Calculated properties

At the HSE level, the (20-1) surface of Bi3In5S12 (space group C2/m) (ending in half a plane of In over 2 S, from the bulk band edges) shows a valence band maximum below the vacuum level of 7.13 eV.

At the r²SCAN+U level, the (20-1) surface of NiMnP2O7 (space group C2) (ending in O over O, half a plane of NiMnP2O2 and O, from the bulk band edges) shows a valence band maximum below the vacuum level of 7.51 eV.